r²SCAN predicts that tetragonal CaSrSn2O6 (P4/mmm) (remark: doubtful) has a hole effective mass mh* harmonically averaged over directions of 1.033 m₀. PBE gives rhombohedral Mg2HfSiO6 (R3) (remark: doubtful) a hole effective mass mh* harmonically averaged over directions of 3.020 m₀. LDA predicts that ScIn3O6 (P-3m1) (remark: doubtful) has a hole effective mass mh* harmonically averaged over directions of 2.380 m₀. PBEsol+D3(BJ) gives monoclinic silica (SiO2) (C2/c) (-1.5% [010] uniaxial strain) (remark: doubtful) a hole effective mass mh* harmonically averaged over directions of 2.546 m₀. WC gives a sheet of SrBiTe2F (remark: doubtful) a hole effective mass mh* harmonically averaged over directions of 0.118 m₀. PBE predicts that Na2S (P63/mmc) has a hole effective mass mh* harmonically averaged over directions of 0.570 m₀. PBE predicts that orthorhombic SrPbBi4O8 (Amm2) has a hole effective mass mh* harmonically averaged over directions of 1.030 m₀. LDA gives PbGeO2 (Cm) (at 0.5 GPa) (remark: doubtful) a hole effective mass mh* harmonically averaged over directions of 2.659 m₀. r²SCAN predicts that monoclinic Y5InN6 (P2/m) has a hole effective mass mh* harmonically averaged over directions of 0.452 m₀. PBE+U gives cubic CsNaNiF6 (F-43m) (remark: doubtful) a hole effective mass mh* harmonically averaged over directions of 4.810 m₀. rev-vdW-DF2 gives orthorhombic ordered Sn0.5Ge0.5S (Pmn21) a hole effective mass mh* harmonically averaged over directions of 0.319 m₀. r²SCAN gives monoclinic GaVC2 (Cm) (+4.5% biaxial strain parallel to (001)) (remark: doubtful: the gap is so narrow that the bands may be inverted) a hole effective mass mh* harmonically averaged over directions of 1.288 m₀.